Calculated properties

At the r2SCAN-D4/SMD//B3LYP-D4 with 12 explicit outer waters level, the reaction [Zr(OH)₄(H₂O)₂] + CH₄N₂O ⇌ [Zr(CH₄N₂O)(OH)₄(H₂O)] + H₂O in aqueous solution (ligand, in any protonation state: urea) (remark: not checked against measurements, and ωB97M-V/SMD's mean absolute error on binding constants is 1.8 log units) shows a log10 of the equilibrium constant at 25 °C of 0.4.
According to ωB97M-V/SMD//B3LYP-D4 with 12 explicit outer waters plus a DLPNO-CCSD(T) correction found without them, the aqueous equilibrium [As(OH)3] + H3PO4 ⇌ [As(H2PO4)(OH)2] + H2O (ligand, in any protonation state: phosphate) (remark: not checked against measurements, and ωB97M-V/SMD's mean absolute error on binding constants is 1.8 log units; a structure keeps a stray imaginary mode) has a log10 of the equilibrium constant at 25 °C of -2.4.